Computed values

1. amorphous InGaZnO₄, O atom (bonded to 2 In, 1 Ga and 1 Zn; 3.87 Å from the defect) at an O vacancy holding one H (charge +1; as H on metal; the missing O was bonded to 1 In, 1 Ga and 1 Zn; nearest metals Ga at 1.8 Å, Zn at 2.1 Å, In at 2.4 Å, Zn at 3.0 Å and Ga at 3.5 Å): LAK on r2SCAN geometries (remark: such values missed their lab check; a learned potential made the glass; includes a lasting rearrangement of the glass) ¹⁷O QCC (C_Q) -2.29 MHz
2. In-Ga-Zn oxide (amorphous, 1:4:1 metal atomic ratio), O atom (bonded to 1 In and 1 Ga at 1.80 to 2.03 Å), melt-quench model no. 2, without defects: r²SCAN (remark: such values missed their lab check; a learned potential made the glass) ¹⁷O QCC (C_Q) 5.14 MHz, EFG asymmetry parameter η 0.52
3. amorphous In-Zn-O with In:Zn = 1:3, O atom (bonded to 3 Zn; 2.87 Å from the defect) at an O vacancy (charge +2; the missing O was bonded to 4 Zn; nearest metals Zn at 2.4 Å, Zn at 2.5 Å, Zn at 2.6 Å, Zn at 2.6 Å and Zn at 3.3 Å): r²SCAN (remark: such values missed their lab check; a learned potential made the glass; includes a lasting rearrangement of the glass) ¹⁷O QCC (C_Q) 4.27 MHz, EFG asymmetry parameter η 0.79
4. amorphous In-Ga-Zn oxide (In:Ga:Zn = 2:2:1), O atom (bonded to 1 In and 2 Ga at 1.85 to 2.11 Å), defect-free, quenched sample 8: LAK on r2SCAN geometries (remark: such values missed their lab check; a learned potential made the glass) ¹⁷O QCC (C_Q) 4.83 MHz
5. In-Ga-Zn oxide (amorphous, 3:1:2 metal atomic ratio), O atom (bonded to 1 In, 2 Ga and 1 Zn; 2.94 Å from the defect) at an O vacancy holding one H (charge -1; as H on metal; the missing O was bonded to 2 In, 1 Ga and 1 Zn; nearest metals Ga at 1.9 Å, Zn at 1.9 Å, In at 2.1 Å, In at 2.3 Å and In at 3.7 Å): LAK on r2SCAN geometries (remark: such values missed their lab check; a learned potential made the glass; metals trap two of the electrons, and in HSE06 such forms are almost never as stable as charge +1; the sign means little, as η is near 1) ¹⁷O QCC (C_Q) -2.28 MHz
6. amorphous In-Ga-Zn oxide (In:Ga:Zn = 5:1:3), O atom (bonded to 2 In and 1 Ga at 1.83 to 2.24 Å), defect-free, quenched sample 3: r2SCAN with semicore states (remark: such values missed their lab check; a learned potential made the glass) ¹⁷O QCC (C_Q) 3.52 MHz
7. amorphous Ga-Zn-O with Ga:Zn = 2:1, O atom (bonded to 2 Ga and 1 Zn; 2.96 Å from the defect) at an O vacancy (charge +2; the missing O was bonded to 2 Ga and 1 Zn; nearest metals Zn at 2.6 Å, Ga at 2.9 Å, Ga at 3.0 Å, Ga at 3.1 Å and Ga at 3.2 Å): LAK on r2SCAN geometries (remark: such values missed their lab check; a learned potential made the glass) ¹⁷O QCC (C_Q) 5.18 MHz
8. In-Ga-Zn oxide (amorphous, 1:2:1 metal atomic ratio), O atom (bonded to 2 In and 1 Ga; to 1 In and 2 Ga without the defect; 2.29 Å from the defect) at an O vacancy holding one H (charge +1; as H on metal; the missing O was bonded to 1 In and 2 Ga; nearest metals Ga at 1.8 Å, In at 1.9 Å, Ga at 2.2 Å, Ga at 3.6 Å and Ga at 3.7 Å): LAK on r2SCAN geometries (remark: such values missed their lab check; a learned potential made the glass; includes a lasting rearrangement of the glass) ¹⁷O QCC (C_Q) 4.86 MHz
9. In-Ga-Zn oxide (amorphous, 1:3:2 metal atomic ratio), O atom (bonded to 1 In, 1 Ga and 2 Zn; 2.56 Å from the defect) at interstitial H (charge -1; as H on metal; nearest metals Zn at 1.6 Å, Ga at 2.2 Å, Zn at 2.7 Å, Ga at 2.9 Å and In at 3.0 Å): LAK on r2SCAN geometries (remark: such values missed their lab check; a learned potential made the glass; usually not the lowest form at this charge; the sign means little, as η is near 1) ¹⁷O QCC (C_Q) -2.43 MHz
10. amorphous In-Zn-O with In:Zn = 1:5, O atom (bonded to 1 In and 3 Zn at 1.94 to 2.17 Å), melt-quench model no. 2, without defects: LAK on r2SCAN geometries (remark: such values missed their lab check; a learned potential made the glass) ¹⁷O QCC (C_Q) -1.04 MHz
11. amorphous In-Ga-Zn oxide (In:Ga:Zn = 2:1:1), O atom (bonded to 4 In at 2.11 to 2.28 Å), defect-free, quenched sample 4: r²SCAN (remark: such values missed their lab check; a learned potential made the glass; the sign means little, as η is near 1) ¹⁷O QCC (C_Q) 2.48 MHz, EFG asymmetry parameter η 0.98
12. In-Ga-Zn oxide (amorphous, 5:1:6 metal atomic ratio), O atom (bonded to 1 In and 3 Zn; 2.96 Å from the defect) at an O vacancy holding one H (charge +1; as H on metal; the missing O was bonded to 4 In; nearest metals In at 1.9 Å, In at 2.3 Å, In at 2.3 Å, In at 2.4 Å and In at 3.8 Å): HSE06 on r2SCAN geometries (remark: such values missed their lab check; a learned potential made the glass) ¹⁷O QCC (C_Q) -2.66 MHz
13. amorphous In-Zn-O with In:Zn = 1:2, O atom (bonded to 3 In and 1 Zn; 3.27 Å from the defect) at an O vacancy (charge +2; the missing O was bonded to 4 In; nearest metals In at 2.1 Å, In at 2.2 Å, In at 2.4 Å, In at 2.8 Å and Zn at 3.0 Å): r²SCAN (remark: such values missed their lab check; a learned potential made the glass; includes a lasting rearrangement of the glass) ¹⁷O QCC (C_Q) 2.60 MHz, EFG asymmetry parameter η 0.70
14. amorphous In-Ga-O with In:Ga = 1:5, O atom (bonded to 1 In and 2 Ga at 1.88 to 2.13 Å) (the higher in coupling of 2 such), melt-quench model no. 2, without defects: r²SCAN (remark: such values missed their lab check; a learned potential made the glass) ¹⁷O QCC (C_Q) 6.38 MHz, EFG asymmetry parameter η 0.29
15. In-Ga-Zn oxide (amorphous, 10:1:1 metal atomic ratio), O atom (neighbours Ga at 1.88 Å (which has 3 O), In at 2.10 Å (5 O), In at 2.14 Å (5 O); 2.59 Å from the defect) at an O vacancy holding one H (charge -1; as H on metal; the missing O was bonded to 3 In; nearest metals Ga at 1.6 Å, In at 2.1 Å, In at 2.1 Å, In at 2.2 Å and In at 3.9 Å): HSE06 on r2SCAN geometries (remark: such values missed their lab check; a learned potential made the glass; it may ionize in a larger cell; metals trap two of the electrons, and in HSE06 such forms are almost never as stable as charge +1) ¹⁷O QCC (C_Q) 4.89 MHz, EFG asymmetry parameter η 0.80
16. In-Ga-Zn oxide (amorphous, 2:1:2 metal atomic ratio), O atom (bonded to 2 In, 1 Ga and 1 Zn at 1.87 to 2.24 Å), melt-quench model no. 4, without defects: LAK on r2SCAN geometries (remark: such values missed their lab check; a learned potential made the glass) ¹⁷O QCC (C_Q) 2.60 MHz
17. In-Ga-Zn oxide (amorphous, 3:1:1 metal atomic ratio), O atom (bonded to 2 Ga and 1 Zn; 3.74 Å from the defect) at interstitial H (charge -1; as H on metal; nearest metals In at 1.9 Å, In at 2.0 Å, In at 2.7 Å, Zn at 2.9 Å and In at 3.2 Å): HSE06 on r2SCAN geometries (remark: such values missed their lab check; a learned potential made the glass; usually not the lowest form at this charge; includes a lasting rearrangement of the glass) ¹⁷O QCC (C_Q) 4.51 MHz
18. amorphous Ga2O3, O atom (bonded to 3 Ga; 3.32 Å from the defect) at an O vacancy (charge +2; the missing O was bonded to 3 Ga; nearest metals Ga at 1.9 Å, Ga at 2.1 Å, Ga at 2.3 Å, Ga at 3.0 Å and Ga at 3.1 Å): HSE06 on r2SCAN geometries (remark: such values missed their lab check; a learned potential made the glass; includes a lasting rearrangement of the glass) ¹⁷O QCC (C_Q) 4.77 MHz
19. amorphous In-Zn oxide (In:Zn = 1:1), O atom (bonded to 3 In; 3.80 Å from the defect) at an O vacancy holding one H (charge -1; as H on metal; the missing O was bonded to 2 In and 1 Zn; nearest metals In at 1.6 Å, In at 1.8 Å, Zn at 2.3 Å, In at 3.2 Å and In at 3.3 Å): LAK on r2SCAN geometries (remark: such values missed their lab check; a learned potential made the glass; the structure isn't a minimum in HSE06; it may ionize in a larger cell; metals trap two of the electrons, and in HSE06 such forms are almost never as stable as charge +1) ¹⁷O QCC (C_Q) 5.04 MHz
20. amorphous Ga-Zn-O with Ga:Zn = 1:5, O atom (bonded to 1 Ga and 3 Zn; 3.89 Å from the defect) at interstitial H (charge -1; as a hydroxyl; nearest metals Zn at 2.2 Å, Ga at 2.3 Å, Zn at 2.5 Å, Zn at 2.6 Å and Zn at 2.7 Å): HSE06 on r2SCAN geometries (remark: such values missed their lab check; a learned potential made the glass; metals trap two of the electrons, and in HSE06 such forms are almost never as stable as charge +1; includes a lasting rearrangement of the glass) ¹⁷O QCC (C_Q) 3.91 MHz
21. amorphous In-Ga-O with In:Ga = 1:1, O atom (bonded to 3 In; to 4 In and 1 Ga without the defect; 3.12 Å from the defect) at interstitial H (charge +1; as a hydroxyl; nearest metals Ga at 2.4 Å, In at 2.7 Å, Ga at 3.0 Å, Ga at 3.0 Å and In at 3.1 Å): r²SCAN (remark: such values missed their lab check; a learned potential made the glass) ¹⁷O QCC (C_Q) 5.54 MHz, EFG asymmetry parameter η 0.70
22. In-Ga-Zn oxide (amorphous, 1:1:2 metal atomic ratio), O atom (bonded to 1 In, 1 Ga and 1 Zn; to 1 In, 1 Ga and 2 Zn without the defect; 3.69 Å from the defect) at interstitial H (charge -1; as a hydroxyl; nearest metals In at 2.5 Å, In at 2.6 Å, Zn at 2.6 Å, Zn at 2.8 Å and In at 2.9 Å): r²SCAN (remark: such values missed their lab check; a learned potential made the glass; metals trap two of the electrons, and in HSE06 such forms are almost never as stable as charge +1) ¹⁷O QCC (C_Q) 4.56 MHz, EFG asymmetry parameter η 0.24
23. In-Ga-Zn oxide (amorphous, 4:1:1 metal atomic ratio), O atom (bonded to 3 In at 2.09 to 2.16 Å), melt-quench model no. 1, without defects: r²SCAN (remark: such values missed their lab check; a learned potential made the glass) ¹⁷O QCC (C_Q) 2.69 MHz, EFG asymmetry parameter η 0.52
24. amorphous In₂O₃, O atom (bonded to 3 In; 2.91 Å from the defect) at interstitial H (charge +1; as a hydroxyl; nearest metals In at 2.5 Å, In at 2.5 Å, In at 2.7 Å, In at 2.8 Å and In at 2.9 Å): LAK on r2SCAN geometries (remark: such values missed their lab check; a learned potential made the glass) ¹⁷O QCC (C_Q) 3.36 MHz
25. amorphous In-Zn-O with In:Zn = 2:1, O atom (bonded to 3 In and 1 Zn; 3.26 Å from the defect) at an O vacancy holding one H (charge +1; as H on metal; the missing O was bonded to 3 In; nearest metals In at 2.0 Å, In at 2.1 Å, In at 2.8 Å, In at 3.3 Å and In at 3.7 Å): LAK on r2SCAN geometries (remark: such values missed their lab check; a learned potential made the glass; the sign means little, as η is near 1) ¹⁷O QCC (C_Q) 2.79 MHz